1. clean InAs(110) surface, surface In atom (bonded to 3 As, and to S of the adsorbate; 0.2 Å below the adsorbate-free surface's top heavy atom) beside the adsorbed product of the step H2S → SH* + H* (H2S dissociates at a bond to H), surface coverage 0.64 nm⁻²: HSE06 ΔSCF on r²SCAN+rVV10 geometries (remark: its lab check passed, but had no case like this; the product may have lower forms) In 3d5/2 binding energy shift relative to the substrate peak -0.05 eV
2. clean InP(110) surface, surface In atom (bonded to 3 P, and to N of the adsorbate; 0.3 Å below the adsorbate-free surface's top heavy atom) beside intact adsorbed HfCp(NMe2)3, surface coverage 0.68 nm⁻²: HSE06 ΔSCF on r²SCAN+rVV10 geometries (remark: its lab check passed, but had no case like this) In 3d5/2 binding energy shift relative to the substrate peak -0.08 eV
3. hydroxylated bixbyite In₂O₃(111) surface with 3.4 bridging OH groups per nm², surface In atom (bonded to 5 O; 1.4 Å below the adsorbate-free surface's top heavy atom) beside reacted HCl (split into Cl (on In) and H (on O)), surface coverage 0.56 nm⁻²: r²SCAN ΔSCF on r²SCAN+rVV10 geometries (remark: its lab check passed, but had no case like this; other products may be lower) In 3d5/2 binding energy shift relative to the substrate peak 0.35 eV, initial-state term of ΔEB(In 3d5/2) relative to the substrate line 0.29 eV, relaxation contribution to the In 3d5/2 chemical shift with respect to the substrate peak 0.06 eV
4. gaseous (cyclopentadienyl)indium (InCp), In atom (bonded to 5 C), in the isolated-molecule limit: all-electron r²SCAN ΔSCF on r²SCAN+rVV10 geometries (remark: its lab check passed, but lacked some of these elements) In 3d5/2 binding energy shift relative to In bonded to 3 C in gas-phase trimethylindium 0.13 eV
5. α-cristobalite SiO₂ (101) with silanol number αOH = 4.9 nm⁻² (single silanols), In atom (in C4H10InO3; bonded to O and C, and to 2 O of the surface) of the adsorbed product of the step O-InEt2* + O3 → O-InEt(OOOEt)* (earlier: InEt3 binds at O-H and loses Et as C2H6), surface coverage 0.61 nm⁻²: PBEsol ΔSCF on r²SCAN+rVV10 geometries (remark: not checked against measurements; the product may have lower forms) core-level In 3d5/2 binding-energy shift (relative to In bonded to 3 C in gaseous InEt3) 0.67 eV
6. hydroxylated wurtzite ZnO(0001), with 5.6 bridging OH per nm², In atom (in C10H14InO4; bonded to 4 O, and to 2 O of the surface) of the adsorbed product of the step O-H* + In(acac)3 → O-In(acac)2* + Hacac, coverage 0.92 per nm²: HSE06 ΔSCF on r²SCAN+rVV10 geometries (remark: not checked against measurements; the slab has an unscreened polarization field; the product may have lower forms) core-level In 3d5/2 binding-energy shift (relative to In bonded to 6 O in gaseous In(acac)3) -1.99 eV
7. amorphous HfO₂ surface at a coverage of 6.7 F atoms per nm², In atom (bonded to 3 C, and to O of the surface) of intact adsorbed InMe3, surface coverage 0.84 nm⁻²: PBEsol ΔSCF on r²SCAN+rVV10 geometries (remark: not checked against measurements; one small patch, and a learned potential made the glass; the surface is metastable, as it has a lower form) In 3d5/2 binding energy shift relative to In bonded to 3 C in gas-phase trimethylindium -0.59 eV
8. Ge(100)-(2×1):H with H–Ge–Ge–H dimers, In atom (in C2H6In; bonded to 2 C, and to Ge of the surface) of reacted InMe3 (split into C2H6In (on Ge) and CH3 (on Ge)), surface coverage 0.78 nm⁻²: PBEsol ΔSCF on r²SCAN+rVV10 geometries (remark: not checked against measurements; other products may be lower) In 3d5/2 binding energy shift relative to In bonded to 3 C in gas-phase trimethylindium -1.29 eV